Computed values

With r²SCAN, we obtain for a neutral As antisite on the Se site (AsSe) in Y8As4PSe3 in R-3m (supercell of 32 atoms) a near-Fermi-level density of states (DOS, window half-width ≈ 0.4 eV) of 0.253 states/eV per atom.
With HSE06, we obtain for a neutral interstitial N atom (N_i) in ZrFe10Si2 in C2/m (supercell of 26 atoms) a near-Fermi-level density of states (DOS, window half-width ≈ 0.4 eV) of 0.360 states/eV per atom, a spin polarisation near the Fermi level of -21.98 %, a total magnetization of the cell of 52.89 Bohr magnetons and a highest spin moment of any atom of 3.101 Bohr magnetons.